Simulation summary

With optPBE-vdW, we obtain for FeCo3Rh4As8 in Cm (remark: doubtful: it includes the strain energy of another functional's geometry) an energy of mixing from CoRhAs2 and FeRhAs2 in the Pmn21 structure of -2.025 meV/atom.